Calculated properties

SnSi5N8 [Pm] | DFT-HSE06 | d_min(Sn–first shell) 1.925 Å | longest Sn bond length in the first coordination shell 1.994 Å
SnPt3Te8 (tin platinum telluride) [P2/m, no. 10] | DFT-r2SCAN | d_min(Sn–first shell) 2.918 Å | longest Sn bond length in the first coordination shell 2.942 Å
Rh10SnGe5 [Pm] | DFT-r2SCAN | d_min(Sn–first shell) 2.637 Å | longest Sn bond length in the first coordination shell 3.164 Å